Calculations on Ti2NiAl9 (P-1) with r2SCAN meta-GGA (remark: doubtful: the cell and its end members may not have kept one structure) yield a ΔH_mix relative to NiAl3 (C2/m) and TiAl3 (C2/m) of 111.7 meV/atom. With r2SCAN meta-GGA, we obtain for TiNi2Al9 (P-1) (remark: doubtful: the cell and its end members may not have kept one structure) a ΔH_mix relative to NiAl3 (C2/m) and TiAl3 (C2/m) of 59.45 meV/atom.